monoclinic ZrO2 (P21/c), C on O's site next to Mg on Zr's site, charge -1, spin 1/2, on the O site with 3 Zr at a mean 2.09 Å, about C1 symmetry, nucleus: C with 1 O at 1.40 Å, 3 Zr at 2.27 to 2.61 Å and 1 Mg at 2.50 Å, part of the defect and with the most spin
functional: HSE06
remark: this charge is never the stable one
smallest-magnitude principal value of the ¹³C hyperfine tensor: -11.2 MHz
¹³C hyperfine principal value A2 (intermediate in magnitude): -19.0 MHz
¹³C hyperfine tensor eigenvalue with the largest absolute value: 147 MHz
core-polarization correction to the ¹³C Fermi-contact hyperfine coupling: -62.1 MHz

4H-SiC (P63mc), Au on Si's site, 4H polytype, charge +1, spin 1, on the hexagonal site of Si, about Cs symmetry, nucleus: C with 4 Si at 1.88 to 1.89 Å, 6.38 Å from the atom with the most spin, mean of 3 alike
functional: HSE06
remark: the ground state is unsure
smallest-magnitude principal value of the ¹³C hyperfine tensor: 4.82 MHz
¹³C hyperfine principal value A2 (intermediate in magnitude): 4.92 MHz
¹³C hyperfine tensor eigenvalue with the largest absolute value: 10.8 MHz
core-polarization correction to the ¹³C Fermi-contact hyperfine coupling: -1.99 MHz

zinc-blende boron nitride, C_B-V_B, charge -1, spin 1/2, about Cs symmetry, nucleus: C with 4 N at 1.40 to 1.55 Å, part of the defect, 4.05 Å from the atom with the most spin
functional: HSE06
smallest-magnitude principal value of the ¹³C hyperfine tensor: 0.38 MHz
¹³C hyperfine principal value A2 (intermediate in magnitude): 0.40 MHz
¹³C hyperfine tensor eigenvalue with the largest absolute value: 1.51 MHz
core-polarization correction to the ¹³C Fermi-contact hyperfine coupling: -0.10 MHz

diamond (carbon), point defect Sb_C, charge 0, spin 1/2, about C3v symmetry, nucleus: C with 4 C at 1.52 to 1.57 Å, 2.58 Å from the atom with the most spin, mean of 3 alike
functional: HSE06
remark: the cell is far too small for this state
smallest-magnitude principal value of the ¹³C hyperfine tensor: 37.0 MHz
¹³C hyperfine principal value A2 (intermediate in magnitude): 37.5 MHz
¹³C hyperfine tensor eigenvalue with the largest absolute value: 37.7 MHz
core-polarization correction to the ¹³C Fermi-contact hyperfine coupling: 1.25 MHz

alpha-quartz SiO2 (P3221), C on Si's site next to Zr on Si's site, charge -1, spin 1/2, about C1 symmetry, nucleus: C with 3 O at 1.31 to 1.38 Å, part of the defect and with the most spin
functional: HSE06
remark: a lower, rearranged state exists
smallest-magnitude principal value of the ¹³C hyperfine tensor: 358 MHz
¹³C hyperfine principal value A2 (intermediate in magnitude): 358 MHz
¹³C hyperfine tensor eigenvalue with the largest absolute value: 566 MHz
core-polarization correction to the ¹³C Fermi-contact hyperfine coupling: -71.0 MHz